Within PBE, orthorhombic Y3TaO7 (No. 63) is found to have a formation energy of -3.5 eV per atom.

Within PBEsol, BaAl2TiO6 (P4/mmm) is found to have a volume of 10 Å³ per atom.